Simulation summary

Mg6CuSb in Amm2, Cu_Sb^0 center, supercell size: 32 atoms, reference: pure elements by r²SCAN+SOC (remark: doubtful: it includes the strain energy of another functional's geometry) => ΔEf 1.0 eV